We ran LDA on r2SCAN+rVV10 geometries on a free-standing (101) film of 7 cation layers cut from polar orthorhombic (Pca21) Hf0.5Zr0.5O2 (polar axis c, Hf and Zr in alternate planes, bare) (remark: not checked against measurements; includes the effect of the field from its faces' net charge) and found that its slab energy in excess of the bulk crystal divided by the total area of both surfaces is 2.035 J/m2 and its energy difference E − E_m (m: bulk monoclinic P21/c phase) is 711.3 meV per cation.

We ran r2SCAN on r2SCAN+rVV10 geometries on a free-standing (011) slab of polar orthorhombic (Pca21) ZrO₂ with 8 cation layers (P ∥ c, 3 H₂O(ads) per face, 38 Å² cell) (remark: not checked against measurements; includes the effect of the field from its faces' net charge) and found that its surface excess energy per unit area relative to the parent crystal and gaseous H₂O at 0 K, averaged over both sides is -0.022 J/m2 and its energy with respect to the bulk monoclinic (P21/c) phase and isolated H₂O at 0 K is 43.4 meV per cation.

When a free-standing (011) slab of polar orthorhombic (Pca21) HfO₂ with 10 cation layers (polar c axis, bare surfaces) is calculated with one-shot HSE06 on r2SCAN+rVV10 orbitals and geometries (remark: not checked against measurements; includes the effect of the field from its faces' net charge; it may have no barrier to the lower form; only metastable), the slab energy in excess of the bulk crystal divided by the total area of both surfaces is 1.821 J/m2 and the energy difference E − E_m (m: bulk monoclinic P21/c phase) is 493.9 meV per cation.